Calculated properties

CsKPbF6 in P3m1 / vdW-DF-C09 (remark: doubtful: the cell is unstable against strain in DFT) / shear modulus (Hill average): 13.14 GPa / Young's modulus (Hill average): 34.77 GPa / Poisson's ratio (Hill average): 0.324 / longitudinal speed of sound in a polycrystal: 3.062 km/s / transverse speed of sound in a polycrystal: 1.564 km/s / elastic Debye temperature: 203.1 K
Cu2GaBSe4 in I-4 / SevenNet-l3i5+D3(BJ) (machine-learned potential) / shear modulus (Hill average): 24.34 GPa / Young's modulus (Hill average): 65.43 GPa / elastic constant C11: 91.79 GPa / elastic constant C12: 60.29 GPa / elastic constant C13: 58.52 GPa / elastic constant C33: 90.94 GPa
SrTiF6 in Fm-3m / DFT-PBEsol / shear modulus (Hill average): 19.54 GPa / Young's modulus (Hill average): 52.29 GPa / elastic constant C11: 141.4 GPa / elastic constant C12: 9.90 GPa / elastic constant C44: 5.89 GPa
Ti4CoNi7 in P2/m / EAM (force field) / shear modulus (Hill average): 67.38 GPa / Young's modulus (Hill average): 175.2 GPa / highest zone-centre vibration of the computed cell: 405.6 cm⁻¹ / Poisson's ratio (Hill average): 0.300 / longitudinal speed of sound in a polycrystal: 5.761 km/s / transverse speed of sound in a polycrystal: 3.081 km/s
KHCl2 in R-3m / PET-MAD-S 1.6 (machine-learned potential) / shear modulus (Hill average): 1.84 GPa / Young's modulus (Hill average): 5.28 GPa / elastic constant C11: 16.45 GPa / elastic constant C12: 9.23 GPa / elastic constant C13: 11.67 GPa / elastic constant C33: 27.51 GPa
ordered Si2.5Ge0.5C2 in Cm / PET-OMAD-S (machine-learned potential) / shear modulus (Hill average): 130.0 GPa / Young's modulus (Hill average): 312.1 GPa / Poisson's ratio (Hill average): 0.200 / Vickers hardness (empirical estimate): 19.63 GPa / longitudinal speed of sound in a polycrystal: 9.761 km/s / transverse speed of sound in a polycrystal: 5.977 km/s
ZrGeO4 in I41/amd / PET-OMAD-S (machine-learned potential) / shear modulus (Hill average): 81.85 GPa / Young's modulus (Hill average): 215.8 GPa / elastic constant C11: 343.8 GPa / elastic constant C12: 74.27 GPa / elastic constant C13: 137.7 GPa / elastic constant C33: 417.7 GPa
La2CuGaAl6 in P4mm / PET-OMat-S (machine-learned potential) / shear modulus (Hill average): 44.13 GPa / Young's modulus (Hill average): 110.6 GPa / elastic constant C11: 125.8 GPa / elastic constant C12: 37.56 GPa / elastic constant C13: 57.90 GPa / elastic constant C33: 113.8 GPa
AgCd2AlSe4 in I-42m / PET-OMAD-S (machine-learned potential) / shear modulus (Hill average): 16.89 GPa / Young's modulus (Hill average): 45.89 GPa / elastic constant C11: 69.13 GPa / elastic constant C12: 47.52 GPa / elastic constant C13: 47.21 GPa / elastic constant C33: 64.84 GPa
RuRh2In in Fm-3m / DFT-HSE06 (remark: doubtful: the cell is unstable against strain in DFT) / shear modulus (Hill average): 70.86 GPa / Young's modulus (Hill average): 188.4 GPa / elastic constant C11: 230.5 GPa / elastic constant C12: 160.4 GPa / elastic constant C44: 113.2 GPa / Poisson's ratio (Hill average): 0.329
Pb3SnS2Se2 in R-3m / MACE-MPA-0 (machine-learned potential) / shear modulus (Hill average): 22.34 GPa / Young's modulus (Hill average): 57.84 GPa / elastic constant C11: 75.98 GPa / elastic constant C12: 28.17 GPa / elastic constant C13: 37.72 GPa / elastic constant C33: 63.03 GPa
wolframite-type MgWO4 / DFT-PBEsol / shear modulus (Hill average): 66.36 GPa / Young's modulus (Hill average): 172.7 GPa / Poisson's ratio (Hill average): 0.301 / longitudinal speed of sound in a polycrystal: 5.824 km/s / transverse speed of sound in a polycrystal: 3.107 km/s
Pd4Ni in Immm / MACE-MPA-0 (machine-learned potential) / shear modulus (Hill average): 51.62 GPa / Young's modulus (Hill average): 139.5 GPa / Poisson's ratio (Hill average): 0.351 / longitudinal speed of sound in a polycrystal: 4.524 km/s / transverse speed of sound in a polycrystal: 2.167 km/s / elastic Debye temperature: 296.6 K
Cs2La2ZnCdS6 in Amm2 / DFT-PBEsol / shear modulus (Hill average): 10.76 GPa / Young's modulus (Hill average): 28.28 GPa / Poisson's ratio (Hill average): 0.314 / longitudinal speed of sound in a polycrystal: 3.040 km/s / transverse speed of sound in a polycrystal: 1.583 km/s
B2NP in Pmn21 / PET-OMAD-S (machine-learned potential) / shear modulus (Hill average): 180.4 GPa / Young's modulus (Hill average): 425.3 GPa / Poisson's ratio (Hill average): 0.178 / Vickers hardness (empirical estimate): 27.25 GPa / longitudinal speed of sound in a polycrystal: 11.92 km/s / transverse speed of sound in a polycrystal: 7.455 km/s
Y2Sc2CSn2 in I4/mmm / DFT-PBEsol / shear modulus (Hill average): 52.79 GPa / Young's modulus (Hill average): 130.3 GPa / elastic constant C11: 182.5 GPa / elastic constant C12: 43.43 GPa / elastic constant C13: 29.25 GPa / elastic constant C33: 167.7 GPa
Ba2Cu2STeSe in Cm / DFT-PBEsol / shear modulus (Hill average): 23.99 GPa / Young's modulus (Hill average): 61.98 GPa / highest zone-centre vibration of the computed cell: 272.3 cm⁻¹ / energy of mixing from Ba2Cu2SSe2 and Ba2Cu2STe2 in the C2/m structure: 7.158 meV/atom / Poisson's ratio (Hill average): 0.292 / longitudinal speed of sound in a polycrystal: 3.659 km/s
NaLiSeO4 in I-4 / DFT-PBEsol / shear modulus (Hill average): 9.98 GPa / Young's modulus (Hill average): 27.16 GPa / elastic constant C11: 49.77 GPa / elastic constant C12: 28.14 GPa / elastic constant C13: 27.31 GPa
ordered SrS0.5Se0.5 in R-3m / PET-OMAD-S (machine-learned potential) / shear modulus (Hill average): 29.48 GPa / Young's modulus (Hill average): 73.57 GPa / elastic constant C11: 85.24 GPa / elastic constant C12: 26.21 GPa / elastic constant C13: 34.15 GPa / elastic constant C33: 78.13 GPa
cubic perovskite CsMgCl3 / DFT-PBEsol / shear modulus (Hill average): 21.89 GPa / Young's modulus (Hill average): 54.50 GPa / elastic constant C11: 63.72 GPa / elastic constant C12: 21.50 GPa / elastic constant C44: 22.43 GPa
PbPtS2Se2 in Imm2 / PET-OMat-S (machine-learned potential) / shear modulus (Hill average): 15.69 GPa / Young's modulus (Hill average): 39.84 GPa / Poisson's ratio (Hill average): 0.270 / longitudinal speed of sound in a polycrystal: 2.763 km/s / transverse speed of sound in a polycrystal: 1.551 km/s / elastic Debye temperature: 172.4 K
Ba2MgAl2As4 in C2/m / DFT-PBEsol / shear modulus (Hill average): 27.83 GPa / Young's modulus (Hill average): 70.08 GPa / Poisson's ratio (Hill average): 0.259 / longitudinal speed of sound in a polycrystal: 4.205 km/s / transverse speed of sound in a polycrystal: 2.398 km/s
TaPdCu in P-6m2 / EAM (force field) / shear modulus (Hill average): 40.66 GPa / Young's modulus (Hill average): 112.3 GPa / elastic constant C11: 212.2 GPa / elastic constant C12: 131.3 GPa / elastic constant C13: 102.9 GPa / elastic constant C33: 334.0 GPa
YGa6AlN8 in P-42m / GFN1-xTB (tight binding) / shear modulus (Hill average): 37.75 GPa / Young's modulus (Hill average): 100.7 GPa / elastic constant C11: 140.1 GPa / elastic constant C12: 78.69 GPa / elastic constant C13: 80.87 GPa / elastic constant C33: 150.9 GPa
CsKRbIrH6 in F-43m / PET-OMAD-S+D3(BJ) (machine-learned potential) / shear modulus (Hill average): 14.32 GPa / Young's modulus (Hill average): 36.98 GPa / highest zone-centre vibration of the computed cell: 2131 cm⁻¹ / Poisson's ratio (Hill average): 0.291 / longitudinal speed of sound in a polycrystal: 3.130 km/s / transverse speed of sound in a polycrystal: 1.700 km/s
KAuSe in Cmcm / DFT-PBEsol / shear modulus (Hill average): 7.29 GPa / Young's modulus (Hill average): 18.86 GPa / Poisson's ratio (Hill average): 0.293 / longitudinal speed of sound in a polycrystal: 2.031 km/s / transverse speed of sound in a polycrystal: 1.098 km/s
Cs2InSb in Amm2 / PET-MAD-S 1.6 (machine-learned potential) / shear modulus (Hill average): 6.86 GPa / Young's modulus (Hill average): 17.31 GPa / Poisson's ratio (Hill average): 0.261 / longitudinal speed of sound in a polycrystal: 2.213 km/s / transverse speed of sound in a polycrystal: 1.258 km/s / elastic Debye temperature: 114.5 K
MgSc2HfO6 in R-3 / DFT-PBEsol / shear modulus (Hill average): 73.64 GPa / Young's modulus (Hill average): 184.7 GPa / elastic constant C11: 347.8 GPa / elastic constant C12: 121.7 GPa / elastic constant C13: 44.76 GPa
ordered Ba0.5Sr0.5AgP0.5As0.5 in Imm2 / PET-OMat-S (machine-learned potential) / shear modulus (Hill average): 29.19 GPa / Young's modulus (Hill average): 73.14 GPa / highest zone-centre vibration of the computed cell: 247.1 cm⁻¹ / energy of mixing from Sr2Ag2PAs and Ba2Ag2PAs in the P-6m2 structure: 8.280 meV/atom / Poisson's ratio (Hill average): 0.253 / longitudinal speed of sound in a polycrystal: 3.910 km/s
CoAu5 in Cmmm / SevenNet-l3i5 (machine-learned potential) (remark: not the ground state; doubtful: it relaxed to a cell whose proportions differ from the given one's by over 8%) / shear modulus (Hill average): 15.94 GPa / Young's modulus (Hill average): 46.15 GPa / Poisson's ratio (Hill average): 0.447 / longitudinal speed of sound in a polycrystal: 3.120 km/s / transverse speed of sound in a polycrystal: 0.963 km/s / elastic Debye temperature: 127.5 K
B2Al4AsSb5 in P3m1 / PET-OMat-S (machine-learned potential) / shear modulus (Hill average): 33.27 GPa / Young's modulus (Hill average): 84.06 GPa / elastic constant C11: 100.3 GPa / elastic constant C12: 33.07 GPa / elastic constant C13: 34.43 GPa / elastic constant C33: 132.3 GPa
Ba4AsSbBr2 in P2/m / PET-MAD-S 1.6 (machine-learned potential) / shear modulus (Hill average): 14.79 GPa / Young's modulus (Hill average): 36.70 GPa / highest zone-centre vibration of the computed cell: 137.5 cm⁻¹ / Poisson's ratio (Hill average): 0.240 / longitudinal speed of sound in a polycrystal: 3.063 km/s / transverse speed of sound in a polycrystal: 1.791 km/s